## wurtzite GaN (space group P63mc), Cr on Ga's site, charge 0, spin 3/2, about C1 symmetry, nucleus: Ga with 4 N at 1.92 to 1.95 Å, 3.23 Å from the atom with the most spin
DD-PBE0 on HSE06 geometries results
remark: the isotropic part lacks core polarization
Fermi contact term for ⁶⁹Ga: 26.9 MHz
b(⁶⁹Ga) (axial hf term, A∥ = a + 2b): 1.30 MHz

## monoclinic Ga<sub>2</sub>O<sub>3</sub>, defect pair of a C-on-O substitution and a vacancy on the O sublattice (C<sub>O</sub>–V<sub>O</sub>), charge +1, spin 1/2, on the O site with 3 Ga at a mean 1.91 Å and the O site with 4 Ga at a mean 2.01 Å, about Cs symmetry, nucleus: Ga with 4 O at 1.82 to 1.86 Å, 4.47 Å from the atom with the most spin, mean of 2 alike
HSE06 results
remark: this charge is never the stable one; the isotropic part lacks core polarization
Fermi contact term for ⁶⁹Ga: 21.3 MHz
b(⁶⁹Ga) (axial hf term, A∥ = a + 2b): 1.58 MHz

## InGaZnO<sub>4</sub> (space group P2/m, No. 10), defect pair of an Al-on-Zn substitution and a N-on-O substitution (Al<sub>Zn</sub>–N<sub>O</sub>), Ga and Zn ordered in rows, charge +1, spin 1/2, on the O site with 2 Ga and 2 Zn at a mean 2.03 Å, about Cs symmetry, nucleus: Ga with 4 O at 1.87 to 2.17 Å and 1 N at 1.96 Å, 1.96 Å from the atom with the most spin, mean of 2 alike
r²SCAN on HSE06 geometries results
remark: the isotropic part lacks core polarization; in a test radical the isotropic part was over 25% off the all-electron value
Fermi contact term for ⁶⁹Ga: -112 MHz
b(⁶⁹Ga) (axial hf term, A∥ = a + 2b): -1.93 MHz

## GaAs, C in an interstitial position (C<sub>i</sub>), charge +1, spin 1/2, about C2v symmetry, nucleus: Ga with 4 As at 2.43 to 2.46 Å, 3.47 Å from the atom with the most spin, mean of 4 alike
r²SCAN on HSE06 geometries results
remark: the isotropic part lacks core polarization; in a test radical the isotropic part was over 25% off the all-electron value
Fermi contact term for ⁶⁹Ga: 120 MHz
b(⁶⁹Ga) (axial hf term, A∥ = a + 2b): 9.50 MHz

## zinc-blende GaP (space group F-43m), interstitial Ga, charge 0, spin 1/2, about Cs symmetry, nucleus: Ga with 3 P at 2.38 to 2.62 Å and 4 Ga at 2.67 to 2.76 Å, part of the defect, 2.67 Å from the atom with the most spin
r²SCAN on HSE06 geometries results
remark: this charge is never the stable one; the state is in doubt; the isotropic part lacks core polarization; in a test radical the isotropic part was over 25% off the all-electron value
Fermi contact term for ⁶⁹Ga: 29.1 MHz
b(⁶⁹Ga) (axial hf term, A∥ = a + 2b): 17.3 MHz